{"compound": "monoclinic HfZrTi4N6", "space_group": "#12", "system": "C dopant on a N site (next to 1 Hf, 3 Ti and 2 Zr), x_C = 16.7%", "method": "TPSS", "density of states within about 0.4 eV of the Fermi energy [states/eV per atom]": 0.359}
{"compound": "A15 Nb3Ga", "space_group": "Pm-3n", "method": "DFT (r2SCAN)", "density of states within about 0.4 eV of the Fermi energy [states/eV per atom]": 1.185}
{"compound": "orthorhombic zirconium(III) nitride (ZrN)", "space_group": "#63", "system": "(11-20) biaxial strain, ε∥ = -1.5%", "method": "DFT (r2SCAN)", "density of states within about 0.4 eV of the Fermi energy [states/eV per atom]": 0.234}
{"compound": "RhNi", "space_group": "P-6m2", "method": "DFT (PBEsol)", "density of states within about 0.4 eV of the Fermi energy [states/eV per atom]": 1.538, "spin polarization near the Fermi level [%]": -26.09, "largest on-site spin moment [Bohr magnetons]": 0.839}
{"compound": "trigonal TiSnTe4", "space_group": "#156", "method": "revTPSS", "density of states within about 0.4 eV of the Fermi energy [states/eV per atom]": 0.563}
{"compound": "θ-Al2Cu", "space_group": "I4/mcm", "system": "neutral Cu-on-Al antisite, 24-atom cell", "method": "DFT (PBE)", "density of states within about 0.4 eV of the Fermi energy [states/eV per atom]": 0.373}
{"compound": "rhombohedral CoNiSi4", "space_group": "#166", "system": "neutral vacant Co site, calculated in a cell of 24 atoms", "method": "DFT (r2SCAN)", "density of states within about 0.4 eV of the Fermi energy [states/eV per atom]": 0.234}
{"compound": "orthorhombic HfZrCN", "space_group": "#31", "method": "DFT (PBE)", "density of states within about 0.4 eV of the Fermi energy [states/eV per atom]": 0.329}